Simulation summary

| formula | space group | case | functional | result |
|---|---|---|---|---|
| Co2Ga2Se5 | #164 | - | HISS | magnetic moment 0.22 μB/atom |
| SrCuNiP2 | #22 | atomic ordering with I-4m2 symmetry | optB88-vdW | calculated bandgap energy 0.00 eV |
| CBr3F3Ge | #12 | under 1 GPa | HSE06+D3 | longest C bond length in the first coordination shell 1.349 Å; relative volume variation -11.99 % |
| VCo2Ga | #221 | - | PET-OMat-S (machine-learned potential) | G_VRH 89.07 GPa; VRH-averaged elastic modulus E 228.1 GPa; highest zone-center phonon frequency of the computed cell 322.3 cm^-1; relative energy vs. Fm-3m ordering 54.89 meV per atom; ν_VRH 0.281; polycrystalline longitudinal sound velocity 5.979 km/s |